First-principles data

Task: estimate the scalar-relativistic PBE0 result for an isolated neutral Mn–Sb atom pair (lowest electronic state found, relative to the separate atoms) (remark: not checked against measurements).
Answer: interaction energy at a separation of 0.7 Å 625.5 eV, interaction energy at a separation of 0.8 Å 387.5 eV, interaction energy at a separation of 0.9 Å 251.1 eV, interaction energy at a separation of 1 Å 164.9 eV, interaction energy at a separation of 1.1 Å 108.3 eV and interaction energy at a separation of 1.2 Å 70.75 eV

Q: What does HSE06 (partly with r2SCAN force constants) + T-matrix and Boltzmann transport give for Co on Ga's site in ZnInGaO4 (R3m) (ordered model, neutral, 2 unpaired electrons, 1e20 defects/cm³, averaged over directions) (remark: the same calculation in r2SCAN missed its lab check; leaves out scattering by the defect's spin or reorientation; the real, disordered material conducts heat much less well)?
A: The κ_lat at 300 K with the defects modeled as pure mass disorder is 25.3 W/m·K and the phonon thermal conductivity at 300 K with defect-induced force-constant changes but no mass difference is 25.0 W/m·K.

Task: estimate the PBEsol ΔSCF on r2SCAN+rVV10 geometries result for a surface Si atom (bonded to 3 Si, and to Cl of the adsorbate; 1.7 Å below the adsorbate-free surface's top heavy atom) beside reacted SiH2Cl2 (split into ClH4NSi (with NH2 from the slab, with no bond to the surface) and Cl (on Si)) on Si(100)(2×1) with 0.5 ML NH2 and 0.5 ML H paired on each dimer, with NH2 confined to one side of the row (coverage 0.85 per nm²) (remark: its lab check passed, but had no case like this; other products may be lower).
Answer: BE(Si 2p3/2) relative to E_vac of the surface prior to adsorption (single-line experimental calibration) 104.36 eV and Si 2p3/2 binding energy shift relative to the substrate peak 0.97 eV

Q: What does r2SCAN+rVV10 give for the reaction Cl(g) → Cl(surface) on bare buckled-dimer Ge(100), p(2×2) cell, following chlorine adsorption to 1.6 × 10¹⁴ cm⁻² (1.28 nm² cell) (remark: this method missed its lab check on metals)?
A: The mean ΔE_rxn from zero up to this coverage is -3.58 eV.

Q: What does r2SCAN+rVV10 give for a P4mm BaTiO3(001) slab between two SrO-terminated SrRuO3(001) electrodes held at the same potential (25 cation planes thick, ending in TiO2, cubic perovskite SrRuO3 strained to fit the film, abrupt single-domain model, planes counted from the interface that the polarization points away from) (remark: not checked against measurements)?
A: The mean cation Bader charge q_Bader in cation plane 25 is 2.28 e.

Q: What does r²SCAN give for polar orthorhombic (Pca21) ZrO2 with Sc on 6.25% of the cation sites and compensating vacancies on 1.56% of the O sites ((001) film at -1% biaxial strain, one quasi-random Zr30Sc2O63 cell, single domain, axis 1 the long one and 3 along the polarization as counted from fluorite) (remark: not checked against measurements)?
A: The substrate-clamped piezoelectric constant d33,f in the out-of-plane direction is -2.30 pm/V.

Q: What does optB88-vdW//rev-vdW-DF2 give for the decomposition of adsorbed cyclo[CH(SiCl2)CHCHCHCH] to adsorbed cyclo[CH(SiCl)CHCHCHCH] and adsorbed Cl on Si-terminated PtSi(011) (cell axes b < a < c) (remark: not checked against measurements)?
A: The reaction energy relative to isolated adsorbed species, without coadsorbate interactions is -0.17 eV.

Q: What does transition-state theory on r2SCAN+rVV10 give for the reaction HfCl4 → HfCl3* + Cl* at a full inhibitor layer of aniline (bound by aniline → C6H6N* + ½ H2; 3.9 per nm²), less one molecule per cell, on bare Cu(100) (1.01 nm² cell, gas at 10 Pa) (remark: not checked against measurements; with estimated vibrations)?
A: The Arrhenius activation energy Ea with the adsorbed state as initial state, T = 250 °C is 0.73 eV, the log10 of the pre-exponential factor for the reaction from the adsorbed state in s⁻¹ at 250 °C is 13.1, the log k (base 10, k in s⁻¹) for the surface reaction from the adsorbed state at 250 °C is 6.1, the base-10 logarithm of the reverse rate coefficient in s⁻¹ at 250 °C is 11.2 and the log10 of the forward rate per site in s⁻¹ at 250 °C, ignoring the reverse reaction is 4.1.

Q: What does r2SCAN+rVV10//rev-vdW-DF2 give for Si2 adsorbate on the aluminum-terminated (001) face of θ-CuAl2 (remark: the same calculation in rev-vdW-DF2 missed its lab check; some starts fell apart, so it may be short-lived)?
A: The E_form using SiH4 gas and H2 gas as references is -0.12 eV.

Task: estimate the r2SCAN+rVV10 result for the etch step (*O)3Si(CF3) + H2O(g) → (*O)3Si(OH) + CHF3(g) (H2O replacing CF3) on α-cristobalite SiO2(101) slab terminated by 4.9 single Si–OH groups per nm² of surface (1.63 nm² cell) (remark: not checked against measurements).
Answer: pre-reaction adsorption energy (negative = favorable) -0.58 eV, overall reaction energy (isolated reactants to isolated products) -1.50 eV, ΔE_rxn from isolated reactants to adsorbed products (before desorption) -1.83 eV and desorption energy of the gas-phase product 0.33 eV

Q: What does ωB97M-V//ωB97X-D3(BJ) give for the gas-phase reaction WF6 + SiH3NHSiH3 → W(N(SiH3)2)F5 + HF (second reactant: a molecular model of an imide bridge; surface modeled: silicon nitride) (remark: not checked against measurements)?
A: The molar reaction enthalpy ΔrH at T = 298 K is 43.4 kJ mol⁻¹, the Gibbs free energy change for the reaction at 100 °C and 1 bar is 51.5 kJ mol⁻¹, the Gibbs free energy change for the reaction at 200 °C and 1 bar is 53.7 kJ mol⁻¹, the Gibbs free energy change for the reaction at 300 °C and 1 bar is 55.8 kJ mol⁻¹ and the Gibbs free energy change for the reaction at 400 °C and 1 bar is 57.7 kJ mol⁻¹.

Q: What does r2SCAN with HSE06 band edges give for a C atom occupying an O lattice site in rutile titanium dioxide (P42/mnm) (remark: a charge may not be stable)?
A: The zero-phonon line for hole capture in charge state -2 is 2.17 eV, the Franck-Condon shift dFC for capture of a hole by a center of charge -2 is 0.70 eV, the mean phonon energy ħω for hole capture at q = -2 is 68 meV, the lower-bound estimate of the Huang–Rhys parameter S for hole trapping in charge state -2 is 10.3, the classical activation barrier to radiationless hole capture at a centre of charge -2 is 0.77 eV and the spectral width of the emission at T = 300 K (h⁺ capture, initial q = -2) is 0.55 eV.

Q: What does transition-state theory on rev-vdW-DF2//r2SCAN+rVV10 give for H2 adsorbed on clean (001) surface of C54-TiSi2 (1.57 nm² cell, gas at 10 Pa) (remark: not checked against measurements; the slab has a lower form)?
A: The log₁₀ of the equilibrium fractional surface coverage of the undissociated molecule at 250 °C, reactions excluded is -6.7.

Q: What does LC-ωPBE give for a Si dangling bond (backed by three Si, a centre of the Pb family) near the interface of SiO2/Si(110) (0.9 Å into the Si from interface 1, total charge 0, reaction: Si• + HF → Si-F + H) (remark: one path at one site in one model; the released atom ends up bonded, not free; not checked against measurements)?
A: The initial-state energy relative to the isolated neutral dangling bond and gas-phase HF is 0.16 eV, the apparent reaction barrier measured from the isolated neutral dangling bond and gaseous HF is 1.37 eV, the EFS − E(DB⁰) − E(HF, gas) is 0.08 eV and the reaction energy referenced to isolated reactants, with the products fully separated is 0.18 eV.

Task: estimate the r²SCAN result for an O atom (bonded to 4 Ga; 3.22 Å from the defect) at interstitial H (charge -1; as a hydroxyl; nearest metals Ga at 2.6 Å, Ga at 2.6 Å, Ga at 2.8 Å, Ga at 2.9 Å and Ga at 3.1 Å) in amorphous Ga2O3 (remark: not checked against measurements; a learned potential made the glass; metals trap two of the electrons, and in HSE06 such forms are almost never as stable as charge +1; includes a lasting rearrangement of the glass; without the cell's charged background, about 0.2 eV higher per unit of positive charge; with the core hole its sign may differ).
Answer: initial-state ΔBE(O 1s) vs. the O mean in the defect-free film -0.56 eV and initial-state chemical shift of the O 1s XPS binding energy from the same atom's defect-free value -0.16 eV

Task: estimate the PBE0-D3(BJ)/SMD//B3LYP-D4 result for the aqueous cleavage of the Si-N bond of Si(NH2)2(OH)-NHSiH3 (a cluster model of silicon nitride) by HF2⁻ (3 further explicit waters, etchant at 1 mol/L, associative path) (remark: this method missed its lab check; the change with temperature is unreliable; probably overstates the barrier, as another protonated group would leave first; ωB97M-V's Si-N barriers are far below those from measured etch rates).
Answer: log10 of the reaction rate per bond in 1/s from the Eyring equation at 80 °C with 1 M etchant 1.7

Task: estimate the r²SCAN result for a Zn atom (bonded to 4 O; 2.48 Å from the defect) at interstitial H (charge -1; as a hydroxyl; nearest metals Zn at 2.3 Å, Zn at 2.5 Å, In at 2.6 Å, In at 2.6 Å and In at 2.9 Å) in In-Ga-Zn oxide (amorphous, 3:1:2 metal atomic ratio) (remark: such values missed their lab check; a learned potential made the glass; it may ionize in a larger cell; metals trap two of the electrons, and in HSE06 such forms are almost never as stable as charge +1).
Answer: zinc-67 quadrupolar coupling C_Q -18.5 MHz and electric-field-gradient (EFG) asymmetry η 0.13

Q: What does r2SCAN+rVV10 give for a single Ni atom on free-standing graphene with an N-doped divacancy (4 rim C atoms replaced by N) (remark: this method missed its lab check)?
A: The E_ads at the most favorable site, referenced to the isolated atom, positive for binding is 7.89 eV, the E_f at the lowest-energy site (μ_Ni = bulk Ni) is -3.04 eV and the lowest-energy-site energy with respect to an adatom on the pristine monolayer is -6.69 eV.

Q: What does r²SCAN give for a Cu interstitial defect in alpha-tellurium dioxide (P41212)?
A: The net atomic charge of Cu from Bader analysis, defect charge state +3 is 1.13 e, the net atomic charge of Cu from Bader analysis, defect charge state +2 is 1.08 e, the net atomic charge of Cu from Bader analysis, defect charge state +1 is 0.76 e and the net atomic charge of Cu from Bader analysis, defect charge state -1 is 0.57 e.

Task: estimate the r2SCAN+rVV10 result for the initially bare bixbyite In2O3(111) surface at an adsorbed HF coverage of 0.6 nm⁻² (1.78 nm² cell) (remark: from a provisional projection).
Answer: ⟨ICOHP⟩ of intact In–O back bonds, before modification, surface In sites taking up 1 added F -3.83 eV and mean ICOHP of the intact In–O back bonds after modification, for surface In bonded to 1 added F -3.47 eV

Q: What does rev-vdW-DF2 give for SiMe3(OMe) adsorbed on bare CoSi2(111), ending in a Si-Co-Si trilayer (coverage 0.91 per nm², intact)?
A: The shortest O-Si bond length between adsorbate and surface is 2.05 Å.

Task: estimate the r²SCAN result for Nd-doped layered hexagonal GaN (33.3% of cation sites, layers held flat) (stress-free, one quasi-random Ga32Nd16N48 cell) (remark: not checked against measurements).
Answer: a-axis lattice constant 3.565 Å and c-axis length 5.233 Å

Q: What does transition-state theory on rev-vdW-DF2//r2SCAN+rVV10 give for the reaction [C6H5O]* + MoCl5 → Cl* + [C6H5O]MoCl4 at a full inhibitor layer of phenol (bound by phenol + OH* → C6H5O* + H2O; 3.6 per nm²), less one molecule per cell, on amorphous Al2O3 with 7.2 OH/nm² (1.11 nm² cell, gas at 10 Pa) (remark: not checked against measurements; from a constrained structure, not a true saddle; one patch of a glass that a learned potential made; the products lie above the transition state; the separated products may be too high; the slab has a lower form; with estimated vibrations)?
A: The log10 of the net turnover frequency in s⁻¹ at 250 °C, neglecting competing reactions is 1.3, the log10 of the net turnover frequency in s⁻¹ at 400 °C, neglecting competing reactions is 0.8 and the log10 of the net turnover frequency in s⁻¹ at 550 °C, neglecting competing reactions is 0.6.

Q: What does r2SCAN-D4//ωB97X-D3(BJ) give for the gas-phase abstraction NbH3Cp2 + OH → NbH2Cp2 + H2O (remark: the same calculation in ωB97M-V missed its lab check on transition metals' reaction enthalpies)?
A: The molar reaction enthalpy ΔrH at T = 298 K is -225.2 kJ mol⁻¹.

Q: What does rev-vdW-DF2 give for the reaction 54 TiAl(s) + Ti(N(CH3)2)4(g) → 27 TiAl2(s) + 4 Ti2N(s) + 12 TiH2(s) + 8 TiC(s) (remark: this method missed its lab check, putting depositions too far uphill)?
A: The reaction energy (electronic) is -36.38 eV, the reaction free energy ΔG(T = 200 °C, pi = 1 bar for each gas) is -34.68 eV, the reaction free energy ΔG(T = 300 °C, pi = 1 bar for each gas) is -33.91 eV and the reaction free energy ΔG(T = 400 °C, pi = 1 bar for each gas) is -33.19 eV.

Task: estimate the HISS result for Be on C's site in C (Fd-3m) (net spin 2 μB at charge 0 and 1 μB at charge -1) (remark: the spin is unsure; such values missed their lab check).
Answer: emission linewidth at 0 K for electron capture by the 0 charge state 0.50 eV and spectral width of the emission at T = 0 K (h⁺ capture, initial q = -1) 0.34 eV

Q: What does B3LYP-D4/C-PCM with no outer waters give for [Hg(NH2OH)(H2O)5]²⁺(aq) (distorted octahedral, singlet, ligand bound by 1 amine N, protonated at O on N; ligand, in any protonation state: hydroxylamine)?
A: The O-H bond distance (most positive H) is 0.973 Å, the vibrational ZPE is 425.2 kJ mol⁻¹ and the coordination number of the Hg center is 6.

Task: estimate the r2SCAN-D4//ωB97X-D3(BJ) result for the gas-phase ion-pair formation e⁻ + InMe(CF3) → InMe⁺ + CF3⁻ + e⁻ (remark: not checked against measurements).
Answer: thermochemical reaction threshold ΔE(0 K) 6.94 eV

Q: What does DLPNO-CCSD(T)/CBS//B3LYP-D4 plus ωB97M-V/SMD solvation give for the aqueous reaction HF + [Si(OH)(BH3)(SiH3)2]⁻ → [SiF(OH)(BH3)(SiH3)]⁻ + SiH4 (undissociated molecules at 1 mol/L in pure water, no explicit solvent) (remark: ωB97M-V favors borates' fluorination far too much, to judge by measurements; the continuum hydrates HF too weakly; continuum solvation is poor at so high a charge)?
A: The Gibbs free energy change for the reaction at 25 °C is -140.8 kJ mol⁻¹.

Task: estimate the HSE06 + Boltzmann transport with a constant mean free path result for eta-Sn4Au (Ccce) (r2SCAN structure, axes c < a < b) (remark: the same calculation in r2SCAN missed its lab check).
Answer: ordinary Hall coefficient R0 at 295 K in a weak field parallel to a (negative for electron-like carriers) 1.15 ×10⁻¹⁰ m³/C, ordinary Hall coefficient R0 at 295 K in a weak field parallel to b (negative for electron-like carriers) -0.921 ×10⁻¹⁰ m³/C, ordinary weak-field Hall coefficient at 295 K with the field along the c axis (negative for electron-like carriers) -1.04 ×10⁻¹⁰ m³/C and direction-averaged ordinary low-field Hall coefficient RH at 295 K (negative for electrons) -0.270 ×10⁻¹⁰ m³/C

Task: estimate the HSE06 ΔSCF on r2SCAN geometries result for In-Ga-Zn oxide (amorphous, 1:1:4 metal atomic ratio) (defect-free, quenched sample 2) (remark: such values missed their lab check; a learned potential made the glass).
Answer: change in the mean O 1s − In 3d binding energy difference relative to crystalline In2O3 0.15 eV, change in the mean core-level separation Eb(O 1s) − Eb(Ga 2p) compared with the β-Ga2O3 crystal -0.45 eV and change in the mean O 1s − Zn 2p binding energy difference relative to crystalline ZnO -0.29 eV

Q: What does r2SCAN+rVV10 give for antipolar o-ZrO2 (Pbca) containing 6.25% Y and 6.25% Ga on a cation basis plus compensating V_O on 3.12% of the O sublattice (stress-free, one quasi-random Zr28Y2Ga2O62 cell) (remark: not checked against measurements)?
A: The min(apc, bpc, cpc) is 5.063 Å, the second-longest pseudocubic lattice parameter is 5.111 Å and the maximum pseudocubic lattice parameter is 5.209 Å.